{"compound": "Rh(111) at a terrace loading of 6.0 Cl/nm²", "system": "etch step *RhCl + *Cl → RhCl2(g) (the Rh is an adatom, and takes Cl from the terrace), cell area 0.99 nm²", "method": "r2SCAN+rVV10", "remark": "not checked against measurements; another form of the site takes a further ligand with no barrier; r2SCAN+rVV10's magnetism here may be an artefact", "ΔEr to the lowest-energy adsorbed product found [eV]": -0.97}
{"compound": "zirconium at the Σ11 (332)[11̄0] symmetric tilt boundary of body-centered cubic Mo", "system": "replacing the most tightly squeezed molybdenum atom, one solute atom for every 0.93 nm²", "method": "r2SCAN", "remark": "this method missed its lab check", "solute segregation energy, referenced to a substitutional site in bulk Mo (negative values favour segregation) [eV]": 0.18}
{"compound": "low-density a-InGaZnO₄ model with ρ = 4.75 g·cm⁻³", "system": "In atom (bonded to 5 O at 2.03 to 2.38 Å), quenched sample no. 4, free of defects", "method": "r2SCAN with semicore states", "remark": "such values missed their lab check, which had only other elements; a learned potential made the glass", "quadrupole coupling constant C_Q of ¹¹⁵In [MHz]": 255}
{"compound": "transition state of the gas-phase protolysis Ir(C2H4)2Cp + CH3OH → Ir(C2H4)2(CH3O) + CpH", "system": "singlet PES", "method": "ωB97X-D3(BJ)", "r_Ir–C (breaking bond) [angstrom]": 2.31, "MBO of the breaking Ir–C bond": 0.75, "r_H–O (breaking bond) [angstrom]": 1.38, "MBO of the breaking H–O bond": 0.25, "Ir-O distance (forming bond) [angstrom]": 2.03, "Mayer bond index for the forming Ir-O bond": 0.48}
{"compound": "OH-terminated amorphous SiO₂ (4.1 OH nm⁻²)", "system": "reaction O-[C4H12NSi]* + MoO2Cl2 → O-MoOCl2(O[C4H12NSi])* at a full inhibitor layer of bis(dimethylamino)dimethylsilane (bound by SiMe2(NMe2)2 + H* → SiC4H12N* + C2H7N; 2.1 per nm²), 1.45 nm² slab cell, gas phase at 10 Pa", "method": "transition-state theory on HSE06-D3(BJ)//r2SCAN+rVV10", "remark": "not checked against measurements; one patch of a glass that a learned potential made; the slab has a lower form; with estimated vibrations", "log10 of the surface reaction rate constant relative to the adsorbed state, k in s⁻¹, T = 400 °C": -2.6}
{"compound": "Si(100)(2×1) saturated with one NH₂/H pair per dimer (all NH₂ on one side of the row)", "system": "reaction BuSH → SBu* + H* (by S-H scission, opening one of the surface's Si-Si bonds; BuSH = butanethiol), 1.18 nm² slab cell, gas phase at 10 Pa", "method": "transition-state theory on HSE06-D3(BJ)//r2SCAN+rVV10", "remark": "r2SCAN+rVV10 missed its lab check on sticking probabilities; with estimated vibrations", "lg(r_net / s⁻¹) per site, competing pathways excluded, T = 150 °C": -15.0, "lg(r_net / s⁻¹) per site, competing pathways excluded, T = 250 °C": -12.6, "lg(r_net / s⁻¹) per site, competing pathways excluded, T = 350 °C": -10.9, "lg(r_net / s⁻¹) per site, competing pathways excluded, T = 450 °C": -9.9}
{"compound": "the gas-phase reaction SeH(OSiMe3) → SeH + OSiMe3", "method": "PBE0-D3(BJ)", "remark": "not checked against measurements", "BDE_298 [kJ/mol]": 254.3, "entropy change of the reaction at 298 K and 1 bar [J/(mol K)]": 147}
{"compound": "Rh(CH₂CHCH₂)₃* → Rh(CH₂CHCH₂)₂* + CH₂CHCH₂* on Si-terminated RhSi(011) (MnP-type, b < a < c)", "method": "r2SCAN+rVV10//rev-vdW-DF2", "remark": "the same calculation in rev-vdW-DF2 missed its lab check; no saddle, and the path may rise further", "energy of the highest point on the proposed path relative to the adsorbed reactant [eV]": 0.31, "highest energy on the proposed pathway, relative to the vapor-phase reactant [eV]": -1.20}
{"compound": "bare Ru(0001) slab", "system": "bis(cyclopentadienyl)ruthenium adsorbed on a full inhibitor layer of trimethoxy(propyl)silane (bound by Si(nPr)(OMe)3 → SiC6H15O3* + ½ H2; 1.9 per nm²), less one molecule per cell,, 1.57 nm² slab cell, gas phase at 10 Pa", "method": "transition-state theory on optB88-vdW//r2SCAN+rVV10", "remark": "not checked against measurements; it binds more strongly between the inhibitors; rates may be too high at low temperature; with estimated vibrations", "lg θeq for molecular adsorption at 250 °C, with no reactions considered": -2.1}
{"compound": "[Ru(H₂O)₆]³⁺ dissolved in water", "system": "six-coordinate octahedral, total spin 1/2", "method": "ωB97M-V/SMD//B3LYP-D4 with no outer waters", "Ru partial atomic charge (IAO) [e]": 1.47, "average IAO charge per water ligand [e]": 0.26, "charge of the most positive hydrogen atom in the intrinsic atomic orbital basis [e]": 0.459, "Ru atomic spin density": 0.92}
{"compound": "amorphous InZnO_x (In/Zn = 1/3)", "system": "Zn atom (bonded to 4 O; 3.70 Å from the defect) at an O vacancy (charge 0; the missing O was bonded to 2 In and 1 Zn; nearest metals Zn at 1.6 Å, In at 1.9 Å, In at 2.3 Å, Zn at 2.7 Å and Zn at 3.1 Å)", "method": "r2SCAN", "remark": "such values missed their lab check; a learned potential made the glass; it may ionize in a larger cell; the sign means little, as η is near 1", "C_Q(⁶⁷Zn) [MHz]": -14.0, "electric-field-gradient (EFG) asymmetry η": 0.99}
{"compound": "aqueous [Ti(OH)3(H2O)3]⁺", "system": "distorted octahedral, singlet", "method": "ωB97M-V/SMD//B3LYP-D4 with no outer waters", "HOMO level [eV]": -11.354, "ε_LUMO (orbital may be diffuse) [eV]": 0.302, "gas-to-solution transfer energy (continuum solvent model) [kJ/mol]": -396.4, "dipole moment in the center-of-mass frame [D]": 14.36}